Formula & Case & Functional & Remark & Relative enthalpy at 298 K (vs. separated reactants) [kJ mol⁻¹] \\
\hline
entrance-channel complex of the gas-phase TiH2I2 + AlH3 → TiH3I + AlH2I exchange reaction & calculated as a singlet & PBE0-D3(BJ)//ωB97X-D3(BJ) & not checked against measurements & -191.8 \\
intermediate of the gas-phase ligand exchange PtH(CH3)(cod) + AlH3 → PtH2(cod) + AlH2(CH3) & singlet, with both the old and the new bonds; cod: 1,5-cyclooctadiene & PW6B95-D3(BJ)//ωB97X-D3(BJ) & not checked against measurements & -94.8 \\
entrance-channel complex of the gas-phase PtF6 + Ga(CH3)3 → Pt(CH3)F5 + Ga(CH3)2F exchange reaction & total spin 1 & ωB97M-V//ωB97X-D3(BJ) & not checked against measurements; strong spin-orbit coupling is left out & -332.2 \\
the reactant complex of the gas-phase oxidative addition Rh(MeCp) + CH3OH → RhH(CH3O)(MeCp) & triplet & PBE0-D3(BJ)//ωB97X-D3(BJ) & not checked against measurements & -62.0 \\
reactant complex of the gas-phase abstraction Ru(PhEt)(chd) + F → Ru(cyclo[C(CHCH3)CHCHCHCHCH])(chd) + HF & doublet; PhEt: ethylbenzene, chd: 1,3-cyclohexadiene & r²SCAN-D4//ωB97X-D3(BJ) & not checked against measurements & -257.9 \\
the reactant complex of the gas-phase reaction CoCp(CO) + Si(OOH)(OSiH3)3 → CoH(OOSi(OSiH3)3)Cp(CO) & triplet; second reactant: a molecular model of a hydroperoxide; surface modeled: silica & PW6B95-D3(BJ)//ωB97X-D3(BJ) & not checked against measurements & -48.4 \\
the reactant complex of the gas-phase protolysis Al(C2H5)2Cl + HCl → Al(C2H5)Cl2 + C2H6 & singlet & PBE0-D3(BJ)//ωB97X-D3(BJ) & not checked against measurements & -31.7 \\
entrance-channel complex of the gas-phase WBr5 + Al(C2H5)3 → W(C2H5)Br4 + Al(C2H5)2Br exchange reaction & spin-1/2 state & PBE0-D3(BJ)//ωB97X-D3(BJ) & not checked against measurements; strong spin-orbit coupling is left out & -44.0 \\
reactant complex of the gas-phase reaction MoH2Cp2 + Si(NH2)(OSiH3)3 → MoH(NH2)Cp2 + SiH(OSiH3)3 & singlet; second reactant: a molecular model of an amino group on oxide; surface modeled: silicon oxynitride & r²SCAN-D4//ωB97X-D3(BJ) & not checked against measurements & -35.0 \\
InH2F···BH2F product complex formed by gas-phase ligand exchange between InHF2 and BH3 & calculated as a singlet & r²SCAN-D4//ωB97X-D3(BJ) & not checked against measurements & -208.0 \\
encounter complex in the gas-phase protolytic reaction of Ti(NH2)F3 with NH3 yielding Ti(NH2)2F2 and HF & calculated as a singlet & ωB97M-V//ωB97X-D3(BJ) & not checked against measurements & -63.7 \\
encounter complex in the gas-phase protolytic reaction of Al(NH2)2Cl with NH3 yielding Al(NH2)3 and HCl & calculated as a singlet & PW6B95-D3(BJ)//ωB97X-D3(BJ) & not checked against measurements & -98.7 \\
product complex of the gas-phase protolysis Rh(EtCp)(CO)2 + CH3SH → Rh(CH3S)(CO)2 + EtCpH & singlet; EtCpH: 1-ethylcyclopentadiene & ωB97M-V//ωB97X-D3(BJ) & not checked against measurements & 12.7 \\
entrance-channel complex of the gas-phase RuHCl(CO)3 + BH3 → RuH2(CO)3 + BH2Cl exchange reaction & calculated as a singlet & PW6B95-D3(BJ)//ωB97X-D3(BJ) & not checked against measurements & -61.7 \\
reactant complex of the gas-phase ligand exchange Cu(dmap)2 + BCl3 → Cu(dmap)Cl + BCl2OCH(CH2N(CH3)2)(CH3) & doublet; dmap: 1-dimethylamino-2-propoxide & ωB97M-V//ωB97X-D3(BJ) & not checked against measurements & -180.6 \\
the reactant complex of the gas-phase insertion Pt(MeCp)(CH3)3 + SiHCl → Pt(SiHClCH3)(MeCp)(CH3)2 & singlet & r²SCAN-D4//ωB97X-D3(BJ) & not checked against measurements & -32.4 \\